Simulation summary

| compound | space group | system | theory | result | measured |
|---|---|---|---|---|---|
| hcp Mg | - | initial structure: hcp | EAM (force field) | bulk modulus 37 GPa | bulk modulus = 34 GPa (polycrystal, 293 K) |
| LaFeS3 | Pm-3m | - | DFT-r2SCAN | net moment 0.65 μB per atom | - |
| tetragonal Tc2Al | I4/mmm, #139 | -2.25% uniaxial deformation along [001] | PET-OMAD-S (machine-learned potential) | energy relative to the unstrained cell 2.542 meV/atom; uniaxial stress, positive in tension -2.726 GPa | - |
| trigonal WMoSTe3 | P3m1, #156 | - | DFT (LDA) | hole mass (harmonic mean over directions) 1.108 m_e | - |
| RuPdNi2Ge4 | Pm | -1.5% biaxial strain in the (001) plane | DFT-PBE | calculated band gap 0.00 eV | - |
| TiVO4 | Pmc21 | +1% biaxial strain in the (001) plane | DFT-PBE | net moment 0.17 μB per atom | - |
| trigonal ZrSSe | P3m1, #156 | - | DFT-HSE06 | calculated smallest direct gap 1.979 eV | - |
| trigonal InGaAlP3 | P3m1, #156 | - | PET-OMat-S (machine-learned potential) | lowest optical phonon at the zone centre (negative if imaginary) 58.48 cm⁻¹ | - |